[r2SCAN-D4//ωB97X-D3(BJ)] the gas-phase dissociation AsF5 → AsF4 + F (remark: not checked against measurements): bond strength (BDE, 0 K) = 4.18 eV
[HSE06 ΔSCF on r2SCAN+rVV10 geometries] AlN (10-10) face with all top aluminum sites singly occupied by NH2 and all top nitrogen sites singly occupied by hydrogen, surface N atom (bonded to 2 H and Al, and to Hf of the adsorbate; 0.1 Å above the adsorbate-free surface's top heavy atom) beside the adsorbed product of the step N-H* + HfCl4 → N-HfCl3* + HCl, coverage 1.08 per nm² (remark: its lab check passed, but had no case like this; the product may have lower forms): N 1s core ionization energy (relative to the vacuum level of the surface with no adsorbate, calibrated using one experimental peak) = 402.95 eV, ΔEB(N 1s) relative to the substrate line = 2.01 eV
[ωB97X-D3(BJ)] the gas-phase abstraction Al(CH3)3 + H → Al(CH2)(CH3)2 + H2: Δ‡S at 298 K and 1 bar (doublet PES, referenced to separated reactants) = -80.8 J/(mol K), ZPE(TS) − ΣZPE(isolated reactants) for the doublet path = -5.1 kJ/mol
[transition-state theory on rev-vdW-DF2//r2SCAN+rVV10] hydrogen-passivated silicon (001) surface with 2×1 periodicity, reaction H* + H* → H2(g) (recombinative desorption) at facing atoms of two dimer rows (Ge-H and Ge-H), 2.36 nm² cell (remark: r2SCAN+rVV10 missed its lab check on barriers; the path was followed in a higher electronic state): log10 of the rate constant in s⁻¹ at 400 °C = 1.1, log10 of the rate constant in s⁻¹ at 600 °C = 4.0, log10 of the rate constant in s⁻¹ at 800 °C = 5.8, log10 of the rate constant in s⁻¹ at 1000 °C = 7.0
[HSE06 (partly with r2SCAN force constants) + T-matrix and Boltzmann transport] alpha-Ga2O3 in R-3c, Na on Ga's site, charge -2, no free-carrier scattering, 1e20 defects/cm³ (remark: the same calculation in r2SCAN missed its lab check on dopants that give free carriers; the defect's scattering is probably a little low): in-plane (⊥ c) lattice thermal conductivity at 300 K = 13.2 W/(m·K), lattice thermal conductivity along the c axis at 300 K = 14.6 W/(m·K)
[ωB97M-V without VV10//ωB97X-D3(BJ)] gaseous CoI2, name: cobalt diiodide: permanent electric dipole moment = 0.00 D
[rev-vdW-DF2] reaction 3 MoF6(g) + 7 SiH3CH3(g) → Mo3Si(s) + 6 SiF3CH3(g) + 10 H2(g) + CH4(g) (remark: this method missed its lab check, putting depositions too far uphill): electronic reaction energy ΔEr = -22.02 eV, reaction free energy at 200 °C with each gas at 1 bar = -25.71 eV, reaction free energy at 300 °C with each gas at 1 bar = -26.43 eV, reaction free energy at 400 °C with each gas at 1 bar = -27.16 eV
[rev-vdW-DF2] reaction AlH2(Cp)* → AlH(Cp)* + H* on Al/Co-terminated CoAl(110) (remark: this method missed its lab check): barrier height from the adsorbed reactant to the transition state = 0.04 eV, transition-state energy relative to the gas-phase reactant = -3.85 eV
[r2SCAN + transition-state theory] missing oxygen atom in amorphous Ga-Zn oxide with an Ga-to-Zn atomic ratio of 2:1, 168-atom sample no. 2 (remark: a learned potential made the glass; not checked against measurements): log10 of the effective defect diffusivity in cm²/s at 100 °C, Fermi level at the conduction band minimum, including trapping at charge 0 = -22.4, log10 of the effective defect diffusivity in cm²/s at 200 °C, Fermi level at the conduction band minimum, including trapping at charge 0 = -17.5, log10 of the effective defect diffusivity in cm²/s at 300 °C, Fermi level at the conduction band minimum, including trapping at charge 0 = -14.3, log10 of the effective defect diffusivity in cm²/s at 400 °C, Fermi level at the conduction band minimum, including trapping at charge 0 = -12.1
[r2SCAN] amorphous oxide with a metal composition of In:Ga:Zn = 2:1:1, In atom (bonded to 6 O at 2.11 to 2.30 Å), defect-free, quenched sample 4 (remark: such values missed their lab check, which had only other elements; a learned potential made the glass): ¹¹⁵In quadrupolar coupling constant C_Q = 168 MHz, asymmetry parameter of the nuclear quadrupole interaction = 0.78
[r2SCAN-D4//ωB97X-D3(BJ)] reaction CoCl2(NH3)(g) → CoCl(NH3)(g) + Cl(g) (remark: not checked against measurements): bond strength (BDE, 0 K) = 3.64 eV
[r2SCAN+rVV10] SrF2(111), ligand transfer F* + Si(CH3)4 → CH3* + SiF(CH3)3, which hands CH3 to a top Sr atom (originally bonded to 7 F), 1.29 nm² cell: C-Sr separation at the saddle point (bond formed in the reaction) = 2.65 Å, Si-F separation at the saddle point (bond formed in the reaction) = 1.69 Å, interatomic Si-C distance in the activated complex (bond cleaved by the reaction) = 3.15 Å, interatomic F-Sr distance in the activated complex (bond cleaved by the reaction) = 3.15 Å, lower bound on the barrier's imaginary frequency along the reaction coordinate at the transition state = 61 cm^-1